{"compound": "chalcopyrite CuInTe₂", "system": "Bi dopant on a Te site, 1-in-16 replacement", "method": "r2SCAN", "average distance from the dopant site to its 4 nearest neighbors [Å]": 2.757, "relative variation of the volume per atom [%]": 0.345}
{"compound": "paratellurite (O₂Te)", "system": "Ca dopant on a Te site, 1-in-8 replacement", "method": "r2SCAN", "average distance from the dopant site to its 4 nearest neighbors [Å]": 2.327, "relative variation of the volume per atom [%]": -0.501}
{"compound": "infinite-layer CaCuO₂", "system": "Sn dopant on a Cu site, dopant: Sn, 12.5%", "method": "r2SCAN", "remark": "doubtful: the cells may differ in a second way, such as a distortion that only some of them made, so their differences needn't come from the stated change", "average distance from the dopant site to its 4 nearest neighbors [Å]": 2.006}
{"compound": "orthorhombic Cu₂S₃Si", "space_group": "Cmc2₁, no. 36", "system": "Sb dopant on a Cu site, 1-in-12 replacement", "method": "r2SCAN", "average distance from the dopant site to its 4 nearest neighbors [Å]": 2.655, "relative variation of the volume per atom [%]": 3.635}